{"formula": "FeSi-type cobalt monosilicide", "case": "under uniaxial strain of -4.5% in the [110] direction", "xc": "DFT-PBEsol", "remark": "doubtful", "average Poisson strain [%]": 1.368}
{"formula": "ZnCdGeSiO6", "sg": "R3, #146", "case": "under uniaxial strain of +3% in the [0001] direction", "xc": "DFT (r2SCAN)", "average Poisson strain [%]": -0.323}
{"formula": "GeGa4Te7", "sg": "P-3m1, #164", "case": "under uniaxial strain of -1% in the [1-100] direction", "xc": "rev-vdW-DF2", "average Poisson strain [%]": 0.502}
{"formula": "copper indium tungsten oxide (CuInW2O8)", "sg": "P2, #3", "case": "under uniaxial strain of -1% in the [001] direction", "xc": "DFT-PBEsol", "remark": "doubtful", "average Poisson strain [%]": 0.417}
{"formula": "intermetallic Sc4RuZnGa2", "sg": "R-3m, #166", "case": "under uniaxial strain of -1.5% in the [0001] direction", "xc": "DFT-PBEsol", "average Poisson strain [%]": 0.287}
{"formula": "hexagonal BaTiS3", "sg": "P63/mmc", "case": "-1% uniaxial strain along [1-100]", "xc": "DFT-PBE", "average Poisson strain [%]": 0.245}
{"formula": "scandium indium aluminum nitride (Sc4InAl2N7)", "sg": "R3m, #160", "case": "under uniaxial strain of -0.75% in the [1-100] direction", "xc": "DFT-PBE", "average Poisson strain [%]": 0.182}
{"formula": "aluminum indium gallium oxide (Al2InGaO6)", "sg": "P-3m1, #164", "case": "under uniaxial strain of +1.5% in the [0001] direction", "xc": "DFT (LDA)", "average Poisson strain [%]": -0.367}
{"formula": "AgCuTa2O6", "sg": "R32", "case": "-1% uniaxial strain along [0001]", "xc": "DFT-PBEsol", "average Poisson strain [%]": 0.349}
{"formula": "iron cobalt silicide (FeCoSi4)", "sg": "R-3m, #166", "case": "under uniaxial strain of +1.2% in the [1-100] direction", "xc": "DFT-PBEsol", "average Poisson strain [%]": -0.449}
{"formula": "WOSe", "sg": "P-6m2, #187", "case": "under uniaxial strain of -3% in the [0001] direction", "xc": "rev-vdW-DF2", "average Poisson strain [%]": 0.181}
{"formula": "CsSnIBr2", "sg": "P4/mmm", "case": "-2% uniaxial strain along [110]", "xc": "DFT (r2SCAN)", "average Poisson strain [%]": 0.651}
{"formula": "intermetallic Y3Al2", "sg": "P42/mnm, #136", "case": "under uniaxial strain of +2.4% in the [001] direction", "xc": "DFT-PBE", "average Poisson strain [%]": -0.655}
{"formula": "tin germanide (SnGe3)", "sg": "R3m, #160", "case": "under uniaxial strain of -1% in the [11-20] direction", "xc": "DFT (r2SCAN)", "average Poisson strain [%]": 0.217}
{"formula": "RuFe2Pt", "sg": "P4/mmm", "case": "-0.8% uniaxial strain along [110]", "xc": "DFT-PBEsol", "average Poisson strain [%]": 0.196}
{"formula": "TaNbN2", "sg": "P-6m2", "case": "-1% uniaxial strain along [0001]", "xc": "DFT-PBE", "average Poisson strain [%]": 0.174}
{"formula": "1T-titanium ditelluride", "case": "under uniaxial strain of +1.2% in the [1-100] direction", "xc": "PBE+D3(BJ)", "average Poisson strain [%]": -0.289}
{"formula": "magnesium zinc oxide (Mg2ZnO3)", "sg": "P-3m1, #164", "case": "under uniaxial strain of -2.4% in the [0001] direction", "xc": "DFT-PBE", "average Poisson strain [%]": 0.515}
{"formula": "cobalt germanide (Co3Ge2)", "sg": "P-6m2, #187", "case": "under uniaxial strain of +1.5% in the [0001] direction", "xc": "DFT-PBEsol", "average Poisson strain [%]": -0.325}
{"formula": "LuSnPBr", "sg": "R3m, #160", "case": "under uniaxial strain of -1.5% in the [0001] direction", "xc": "rVV10", "average Poisson strain [%]": 0.275}
{"formula": "vanadium molybdenum nitride (VMoN2)", "sg": "P-3m1, #164", "case": "under uniaxial strain of +1% in the [0001] direction", "xc": "DFT (r2SCAN)", "average Poisson strain [%]": -0.244}
{"formula": "alpha-cristobalite silica", "sg": "P41212, #92", "case": "under uniaxial strain of -1.5% in the [001] direction", "xc": "DFT-PBE", "average Poisson strain [%]": -0.118}
{"formula": "In3Ga2P4As", "sg": "R3m", "case": "+1.5% uniaxial strain along [0001]", "xc": "DFT-PBE", "average Poisson strain [%]": -0.295}
{"formula": "iron(III) sulfide", "sg": "R-3c, #167", "case": "under uniaxial strain of -1.5% in the [0001] direction", "xc": "DFT-PBEsol", "average Poisson strain [%]": 0.376}